Relaxed structures from a DFT study of the ligand transfer F* + SiHCl(CH3)2 → H* + SiFCl(CH3)2, which hands H to a top Al atom (originally bonded to 4 F and 2 O) on amorphous AlOF

They can include metastable forms and reference structures, such as a clean host or a free molecule. Learned potentials proposed many of the starting structures, and made any amorphous part.

A slab (Al36C2ClF36H7O36Si), relaxed in r2SCAN+rVV10 with the first 50 atoms held:
119
Lattice="11.8 0 0 0 11.8 0 0 0 27.5" pbc="T T F"
F 10.697 7.894 6
F 9.956 0.698 6.312
F 0.081 10.541 6.388
F 7.578 2.884 6.626
F 10.168 3.12 6.922
Al 11.182 9.065 7.038
F 0.736 4.896 7.112
F 4.406 11.67 7.09
F 0.494 1.266 7.216
F 5.581 4.692 7.21
Al 8.903 1.732 7.39
Al 10.992 11.716 7.613
F 3.149 5.864 7.743
O 7.801 0.434 7.751
O 10.007 10.14 7.834
Al 11.315 3.894 7.93
F 7.989 8.231 7.868
F 2.638 10.022 7.952
Al 6.657 3.512 8.078
O 0.449 8.503 8.326
O 5.63 2.116 8.474
Al 1.987 4.706 8.517
Al 3.735 11.307 8.586
O 10.121 1.186 8.706
Al 4.669 5.369 8.722
Al 6.506 0.613 8.793
F 8.25 3.054 8.789
O 0.904 3.211 8.783
F 10.396 4.955 8.819
Al 1.187 1.349 8.881
O 0.516 11.398 8.9
O 2.969 1.115 9.017
O 3.532 3.892 8.958
O 5.281 7.063 9.12
Al 8.951 9.459 9.069
Al 6.886 7.761 9.151
Al 1.305 9.852 9.228
F 1.041 6.029 9.378
O 5.343 11.234 9.398
Al 4.187 2.355 9.492
O 6.14 4.533 9.494
Al 11.675 7.544 9.806
O 9.956 8.141 9.762
O 7.263 9.385 9.835
O 7.86 6.577 10.014
F 2.766 10.49 10.148
Al 9.255 0.782 10.188
F 3.42 5.972 10.242
F 9.342 10.8 10.253
O 7.462 0.971 10.381
F 0.793 1.442 10.615
O 0.785 8.865 10.693
Al 5.93 10.285 10.813
Al 6.999 5.26 10.899
Al 4.437 7.227 10.887
O 4.871 8.914 10.986
O 4.968 2.037 11.085
O 10.999 6.382 11.15
Al 9.28 7.073 11.095
Al 6.73 2.131 11.528
F 2.41 3.409 11.525
O 10 1.231 11.642
O 7.49 3.703 11.731
O 5.567 6.055 11.673
F 11.77 3.5 11.756
O 4.717 11.155 11.994
F 2.638 1.073 12.206
Al 1.108 2.154 12.168
Al 11.629 5.189 12.248
O 3.232 7.781 12.237
O 8.226 5.963 12.306
Al 3.751 9.604 12.279
Al 0.671 9.362 12.359
F 6.914 9.885 12.368
O 9.28 8.167 12.549
Al 4.564 1.039 12.616
O 2.126 10.252 12.841
O 11.013 10.255 12.769
Al 10.585 0.213 12.865
O 1.429 5.407 12.927
O 6.411 1.26 13.063
Al 2.836 4.139 13.116
O 0.432 0.839 13.207
F 10.275 4.751 13.236
F 0.722 7.866 13.221
Al 8.317 4.431 13.287
F 4.102 2.885 13.353
Al 5.431 5.986 13.414
Al 2.38 6.849 13.478
Al 9.469 9.647 13.583
O 3.769 5.524 13.685
Al 8.155 7.258 13.683
O 9.048 11.453 13.717
F 1.633 2.984 13.752
Al 1.94 11.753 13.798
F 6.516 4.721 13.939
O 6.328 7.43 13.856
F 4.665 9.367 13.868
F 8.602 2.95 14.044
Al 6.433 9.253 13.993
F 3.655 0.452 14.148
Al 7.538 0.525 14.236
O 8.114 8.914 14.525
F 8.603 5.902 14.699
F 6.486 10.906 14.67
F 2.451 7.425 15.038
F 1.489 11.37 15.351
Cl 10.918 9.115 15.543
F 7.692 1.118 15.768
H 10.68 0.152 16.029
H 8.145 10.478 16.806
Si 10.589 10.762 16.898
C 8.898 10.509 17.592
H 1.122 10.684 17.623
C 0.158 10.622 18.125
H 8.849 9.581 18.165
H 8.649 11.345 18.25
H 0.094 9.68 18.673
H 0.084 11.44 18.846

A slab (Al36C2ClF36H7O36Si), relaxed in r2SCAN+rVV10 with the first 50 atoms held:
119
Lattice="11.8 0 0 0 11.8 0 0 0 27.5" pbc="T T F"
F 10.697 7.894 6
F 9.956 0.698 6.312
F 0.081 10.541 6.388
F 7.578 2.884 6.626
F 10.168 3.12 6.922
Al 11.182 9.065 7.038
F 0.736 4.896 7.112
F 4.406 11.67 7.09
F 0.494 1.266 7.216
F 5.581 4.692 7.21
Al 8.903 1.732 7.39
Al 10.992 11.716 7.613
F 3.149 5.864 7.743
O 7.801 0.434 7.751
O 10.007 10.14 7.834
Al 11.315 3.894 7.93
F 7.989 8.231 7.868
F 2.638 10.022 7.952
Al 6.657 3.512 8.078
O 0.449 8.503 8.326
O 5.63 2.116 8.474
Al 1.987 4.706 8.517
Al 3.735 11.307 8.586
O 10.121 1.186 8.706
Al 4.669 5.369 8.722
Al 6.506 0.613 8.793
F 8.25 3.054 8.789
O 0.904 3.211 8.783
F 10.396 4.955 8.819
Al 1.187 1.349 8.881
O 0.516 11.398 8.9
O 2.969 1.115 9.017
O 3.532 3.892 8.958
O 5.281 7.063 9.12
Al 8.951 9.459 9.069
Al 6.886 7.761 9.151
Al 1.305 9.852 9.228
F 1.041 6.029 9.378
O 5.343 11.234 9.398
Al 4.187 2.355 9.492
O 6.14 4.533 9.494
Al 11.675 7.544 9.806
O 9.956 8.141 9.762
O 7.263 9.385 9.835
O 7.86 6.577 10.014
F 2.766 10.49 10.148
Al 9.255 0.782 10.188
F 3.42 5.972 10.242
F 9.342 10.8 10.253
O 7.462 0.971 10.381
F 0.793 1.442 10.616
O 0.786 8.864 10.693
Al 5.93 10.285 10.813
Al 6.999 5.26 10.899
Al 4.437 7.227 10.888
O 4.871 8.914 10.986
O 4.969 2.037 11.084
O 10.999 6.383 11.149
Al 9.281 7.075 11.095
Al 6.731 2.132 11.527
F 2.407 3.408 11.525
O 9.999 1.23 11.641
O 7.491 3.703 11.733
O 5.567 6.055 11.674
F 11.767 3.5 11.758
O 4.717 11.155 11.991
F 2.635 1.073 12.21
Al 1.105 2.153 12.17
Al 11.629 5.19 12.248
O 3.227 7.782 12.237
O 8.227 5.964 12.305
Al 3.751 9.605 12.279
Al 0.672 9.364 12.358
F 6.914 9.884 12.37
Al 4.566 1.039 12.615
O 9.283 8.168 12.55
O 2.126 10.255 12.841
O 11.01 10.253 12.763
Al 10.587 0.211 12.861
O 1.429 5.411 12.925
O 6.411 1.258 13.06
Al 2.834 4.141 13.115
O 0.431 0.837 13.211
F 10.279 4.759 13.239
F 0.718 7.876 13.236
Al 8.317 4.436 13.292
F 4.101 2.888 13.351
Al 5.43 5.983 13.415
Al 2.379 6.851 13.48
Al 9.467 9.65 13.585
O 3.768 5.525 13.685
Al 8.156 7.258 13.681
O 9.052 11.46 13.728
F 1.632 2.985 13.752
Al 1.948 11.756 13.8
F 6.514 4.718 13.94
O 6.327 7.427 13.858
F 4.664 9.365 13.867
Al 6.432 9.248 13.997
F 3.667 0.454 14.144
F 8.613 2.96 14.052
Al 7.527 0.514 14.236
O 8.113 8.911 14.523
F 8.6 5.895 14.696
F 6.481 10.902 14.671
F 2.451 7.42 15.042
F 1.518 11.388 15.361
Cl 10.892 9.234 15.567
F 7.677 1.13 15.76
H 10.092 0.888 16.038
H 11.709 0.462 16.675
C 10.635 0.417 16.857
H 8.636 10.276 17.012
Si 10.092 10.48 17.139
H 10.4 0.992 17.758
H 10.557 8.651 18.731
C 10.802 9.711 18.663
H 0.087 9.821 18.679
H 10.398 10.212 19.546

A slab (Al36C2ClF36H7O36Si), relaxed in r2SCAN+rVV10 with the first 50 atoms held:
119
Lattice="11.8 0 0 0 11.8 0 0 0 27.5" pbc="T T F"
F 10.697 7.894 6
F 9.956 0.698 6.312
F 0.081 10.541 6.388
F 7.578 2.884 6.626
F 10.168 3.12 6.922
Al 11.182 9.065 7.038
F 0.736 4.896 7.112
F 4.406 11.67 7.09
F 0.494 1.266 7.216
F 5.581 4.692 7.21
Al 8.903 1.732 7.39
Al 10.992 11.716 7.613
F 3.149 5.864 7.743
O 7.801 0.434 7.751
O 10.007 10.14 7.834
Al 11.315 3.894 7.93
F 7.989 8.231 7.868
F 2.638 10.022 7.952
Al 6.657 3.512 8.078
O 0.449 8.503 8.326
O 5.63 2.116 8.474
Al 1.987 4.706 8.517
Al 3.735 11.307 8.586
O 10.121 1.186 8.706
Al 4.669 5.369 8.722
Al 6.506 0.613 8.793
F 8.25 3.054 8.789
O 0.904 3.211 8.783
F 10.396 4.955 8.819
Al 1.187 1.349 8.881
O 0.516 11.398 8.9
O 2.969 1.115 9.017
O 3.532 3.892 8.958
O 5.281 7.063 9.12
Al 8.951 9.459 9.069
Al 6.886 7.761 9.151
Al 1.305 9.852 9.228
F 1.041 6.029 9.378
O 5.343 11.234 9.398
Al 4.187 2.355 9.492
O 6.14 4.533 9.494
Al 11.675 7.544 9.806
O 9.956 8.141 9.762
O 7.263 9.385 9.835
O 7.86 6.577 10.014
F 2.766 10.49 10.148
Al 9.255 0.782 10.188
F 3.42 5.972 10.242
F 9.342 10.8 10.253
O 7.462 0.971 10.381
F 0.793 1.442 10.615
O 0.786 8.864 10.694
Al 5.93 10.285 10.813
Al 6.999 5.26 10.899
Al 4.437 7.227 10.887
O 4.871 8.914 10.987
O 4.969 2.037 11.085
O 11 6.383 11.15
Al 9.281 7.074 11.095
Al 6.731 2.131 11.529
F 2.407 3.41 11.525
O 10 1.23 11.641
O 7.491 3.703 11.733
O 5.566 6.055 11.673
F 11.768 3.5 11.759
O 4.717 11.155 11.991
F 2.638 1.075 12.207
Al 1.107 2.153 12.169
Al 11.629 5.19 12.248
O 3.226 7.783 12.237
O 8.226 5.964 12.305
Al 3.75 9.605 12.279
Al 0.674 9.363 12.358
F 6.914 9.885 12.369
O 9.284 8.167 12.55
Al 4.565 1.038 12.615
O 2.126 10.255 12.844
O 11.013 10.251 12.766
Al 10.588 0.209 12.859
O 1.428 5.411 12.928
O 6.412 1.258 13.062
Al 2.834 4.141 13.116
O 0.431 0.837 13.209
F 10.276 4.758 13.239
F 0.718 7.877 13.238
Al 8.318 4.435 13.292
F 4.1 2.889 13.353
Al 5.43 5.984 13.414
Al 2.379 6.851 13.481
Al 9.469 9.648 13.586
O 3.767 5.526 13.685
Al 8.154 7.258 13.679
O 9.055 11.459 13.728
F 1.631 2.985 13.752
Al 1.943 11.755 13.805
F 6.513 4.719 13.94
O 6.326 7.428 13.855
F 4.663 9.367 13.868
Al 6.431 9.25 13.995
F 3.663 0.454 14.144
F 8.612 2.958 14.051
Al 7.531 0.516 14.238
O 8.112 8.909 14.52
F 8.599 5.897 14.696
F 6.483 10.903 14.67
F 2.451 7.421 15.043
F 1.504 11.389 15.363
Cl 10.878 9.232 15.574
F 7.69 1.127 15.763
H 10.269 0.834 16.009
C 10.635 0.373 16.927
H 11.724 0.394 16.933
H 8.556 10.313 16.889
Si 10.006 10.454 17.128
H 10.251 0.979 17.752
H 10.219 8.573 18.704
C 10.564 9.607 18.675
H 11.653 9.613 18.75
H 10.158 10.128 19.546

A slab (Al36F35HO36), relaxed in r2SCAN+rVV10 with the first 50 atoms held:
108
Lattice="11.8 0 0 0 11.8 0 0 0 27.5" pbc="T T F"
F 10.697 7.894 6
F 9.956 0.698 6.312
F 0.081 10.541 6.388
F 7.578 2.884 6.626
F 10.168 3.12 6.922
Al 11.182 9.065 7.038
F 0.736 4.896 7.112
F 4.406 11.67 7.09
F 0.494 1.266 7.216
F 5.581 4.692 7.21
Al 8.903 1.732 7.39
Al 10.992 11.716 7.613
F 3.149 5.864 7.743
O 7.801 0.434 7.751
O 10.007 10.14 7.834
Al 11.315 3.894 7.93
F 7.989 8.231 7.868
F 2.638 10.022 7.952
Al 6.657 3.512 8.078
O 0.449 8.503 8.326
O 5.63 2.116 8.474
Al 1.987 4.706 8.517
Al 3.735 11.307 8.586
O 10.121 1.186 8.706
Al 4.669 5.369 8.722
Al 6.506 0.613 8.793
F 8.25 3.054 8.789
O 0.904 3.211 8.783
F 10.396 4.955 8.819
Al 1.187 1.349 8.881
O 0.516 11.398 8.9
O 2.969 1.115 9.017
O 3.532 3.892 8.958
O 5.281 7.063 9.12
Al 8.951 9.459 9.069
Al 6.886 7.761 9.151
Al 1.305 9.852 9.228
F 1.041 6.029 9.378
O 5.343 11.234 9.398
Al 4.187 2.355 9.492
O 6.14 4.533 9.494
Al 11.675 7.544 9.806
O 9.956 8.141 9.762
O 7.263 9.385 9.835
O 7.86 6.577 10.014
F 2.766 10.49 10.148
Al 9.255 0.782 10.188
F 3.42 5.972 10.242
F 9.342 10.8 10.253
O 7.462 0.971 10.381
F 0.793 1.452 10.612
O 0.756 8.883 10.707
Al 5.929 10.292 10.814
Al 7.003 5.251 10.908
Al 4.443 7.226 10.89
O 4.894 8.91 11.005
O 4.959 2.033 11.075
O 11.013 6.386 11.145
Al 9.285 7.037 11.055
Al 6.709 2.127 11.525
F 2.426 3.426 11.519
O 10.038 1.217 11.626
O 7.467 3.691 11.743
O 5.583 6.07 11.684
F 11.784 3.509 11.774
O 4.715 11.153 11.997
F 2.656 1.088 12.16
Al 1.134 2.157 12.165
O 3.229 7.788 12.226
Al 11.665 5.208 12.258
O 8.264 5.935 12.307
Al 3.754 9.602 12.288
O 9.193 8.199 12.421
Al 0.659 9.347 12.388
F 6.947 9.926 12.4
Al 4.523 1.045 12.603
O 2.117 10.246 12.841
Al 10.6 0.229 12.883
O 1.47 5.422 12.918
O 10.99 10.228 12.876
O 6.376 1.25 13.052
Al 2.855 4.149 13.115
O 0.449 0.834 13.205
F 4.112 2.881 13.347
Al 8.328 4.421 13.325
F 10.367 4.845 13.305
F 0.712 7.861 13.258
Al 9.301 9.72 13.327
Al 5.452 6.003 13.429
Al 2.408 6.856 13.487
O 8.985 11.49 13.612
F 1.652 2.987 13.743
O 3.794 5.532 13.69
Al 8.19 7.264 13.657
O 6.368 7.447 13.862
F 4.692 9.367 13.868
Al 1.906 11.711 13.85
F 6.526 4.747 13.964
Al 6.457 9.245 14.034
F 3.599 0.45 14.149
H 8.685 3.098 14.099
Al 7.483 0.497 14.213
O 8.197 8.939 14.489
F 8.634 5.976 14.72
F 6.496 10.889 14.732
F 2.526 7.481 15.02
F 1.385 11.269 15.351
F 7.744 1.274 15.633
